Calculated properties

Compound, System, Method, Shortest nonbonded distance from adsorbate Sn to surface O [Å], Largest change in Sn-H bond length on adsorption [Å]
"SnH4 adsorbed on hydroxylated α-Al2O3(0001), with 15.3 bridging OH per nm²", "coverage 0.73 per nm², intact", r2SCAN+rVV10, 3.02, 0.016